DFT results

Q: What does GGA-PBEsol give for tetragonal nickel gallium germanide NiGaGe (P4/nmm, #129)?
A: The ab-plane ρ × λ is 10.62 10⁻¹⁶ Ω m², the ρ × λ parallel to the c axis is 12.39 10⁻¹⁶ Ω m², the Poisson's ratio (Hill) is 0.290, the polycrystalline longitudinal sound velocity is 4.954 km/s, the transverse sound velocity v$_{t}$ of the polycrystalline aggregate is 2.692 km/s and the θ$_{D}$ from elastic constants is 368.0 K.

Q: What does GGA-PBEsol give for rhombohedral titanium copper carbide Ti$_{2}$Cu$_{2}$C (R$\bar{3}$m, #166)?
A: The ab-plane ρ × λ is 22.80 10⁻¹⁶ Ω m², the ρ × λ parallel to the c axis is 19.45 10⁻¹⁶ Ω m², the Poisson's ratio (Hill) is 0.336, the polycrystalline longitudinal sound velocity is 5.907 km/s, the transverse sound velocity v$_{t}$ of the polycrystalline aggregate is 2.938 km/s and the θ$_{D}$ from elastic constants is 421.7 K.

Q: What does GGA-PBEsol give for tetragonal calcium lanthanum gallium nitride Ca$_{2}$LaGaN (P4/mmm, #123)?
A: The ab-plane ρ × λ is 16.82 10⁻¹⁶ Ω m², the ρ × λ parallel to the c axis is 22.10 10⁻¹⁶ Ω m², the Poisson's ratio (Hill) is 0.236, the polycrystalline longitudinal sound velocity is 5.066 km/s, the transverse sound velocity v$_{t}$ of the polycrystalline aggregate is 2.977 km/s and the θ$_{D}$ from elastic constants is 345.2 K.

Q: What does r²SCAN give for ZnNi₂AuN (zinc nickel gold nitride) (P4/mmm) (in the MgNi₂AuN lattice)?
A: The ab-plane ρ × λ is 15.99 10⁻¹⁶ Ω m² and the ρ × λ parallel to the c axis is 9.688 10⁻¹⁶ Ω m².